Calculated properties

| formula | space group | case | method | remark | result |
|---|---|---|---|---|---|
| Sn2S2SeTe | P3m1 | -1% uniaxial strain along [1-100] | rVV10 | - | lowest optical-branch frequency at the BZ center (negative for an imaginary mode) 23.91 cm⁻¹ |
| CuAl2-type iron digermanide | - | at 6 gigapascals | MACE-MPA-0 (machine-learned potential) | - | lowest optical-branch frequency at the BZ center (negative for an imaginary mode) 125.6 cm⁻¹ |
| FePt2Ni | P4/mmm, No. 123 | - | HSE06 | - | lowest optical-branch frequency at the BZ center (negative for an imaginary mode) 102.6 cm⁻¹ |
| Hf2ZrVN2 | Pm, No. 6 | - | SevenNet-l3i5 (machine-learned potential) | - | lowest optical-branch frequency at the BZ center (negative for an imaginary mode) 49.61 cm⁻¹ |
| HfZrTiS6 | P3m1 | -0.75% uniaxial strain along [11-20] | rVV10 | - | lowest optical-branch frequency at the BZ center (negative for an imaginary mode) -83.74 cm⁻¹ |
| V5Ni | Cmmm, No. 65 | at 6 gigapascals | HSE06 | - | lowest optical-branch frequency at the BZ center (negative for an imaginary mode) 104.4 cm⁻¹ |
| Tl3SCl | C2/m, No. 12 | - | r2SCAN+rVV10 | - | lowest optical-branch frequency at the BZ center (negative for an imaginary mode) 19.23 cm⁻¹ |
| LaAgCdSb2 | P3m1 | - | HSE06 | - | lowest optical-branch frequency at the BZ center (negative for an imaginary mode) 45.36 cm⁻¹ |
| Rb2LiAsF6 | Fm-3m | - | r2SCAN+D3(BJ)-ATM | - | lowest optical-branch frequency at the BZ center (negative for an imaginary mode) -117.0 cm⁻¹; ε∞ (isotropic average) 2.483; n∞ (orientational average) 1.576; birefringence (ne − no) 0.000 |
| BaHgAsH | P4/nmm, No. 129 | - | HSE06 | doubtful: it relaxed to a cell whose proportions differ from the given one's by over 8% | lowest optical-branch frequency at the BZ center (negative for an imaginary mode) -34.83 cm⁻¹ |
| GeS2 (germanium disulphide) | I-42d, No. 122 | [110] axis strained uniaxially by +1.2% | PBEsol | - | lowest optical-branch frequency at the BZ center (negative for an imaginary mode) 87.70 cm⁻¹ |
| ZrGe2 (zirconium digermanide) | Fddd, No. 70 | cell parameters taken from TaGe2 | PBEsol | - | lowest optical-branch frequency at the BZ center (negative for an imaginary mode) 121.0 cm⁻¹ |